Q: What does r2SCAN meta-GGA give for a (010)-oriented Ni1 Pd1 Si2 surface (Pmn2$_1$, orthorhombic) (16.1 Å film)?
A: The surface energy is 1.81 J/m2.

Q: What does PET-OMat-S (machine-learned potential) give for a (11$\bar{2}$0)-oriented Al5 As4 P1 surface (R3m, rhombohedral) (4.0 Å film)?
A: The surface energy is 0.59 J/m2.

Q: What does GGA-PBE give for the (0001) surface of AlP (R-3m) (19.7 Å film)?
A: The surface energy is 1.44 J/m2.

Q: What does MACE-MPA-0 (machine-learned potential) give for a (110)-oriented zinc-blende aluminum arsenide surface (6.1 Å film)?
A: The surface energy is 0.65 J/m2.

Q: What does MS2 give for a (100)-oriented Ag3 Cl4 Li1 surface (C2/m, monoclinic) (12.8 Å film) (remark: doubtful: it includes the strain energy of another functional's geometry)?
A: The surface energy is 0.24 J/m2.

Task: estimate the GGA-PBE result for the (010) surface of WMo2 (Fmmm) (11.2 Å film).
Answer: surface energy 2.93 J/m2

Task: estimate the GGA-PBE result for the (11-20) surface of GeSiCSn (P3m1) (3.7 Å film) (remark: doubtful: it includes the strain energy of another functional's geometry).
Answer: surface energy 0.73 J/m2

Task: estimate the GGA-PBEsol result for a (110)-oriented thortveitite-type indium disilicate surface (10.5 Å film) (remark: doubtful: it includes the strain energy of another functional's geometry).
Answer: surface energy 1.08 J/m2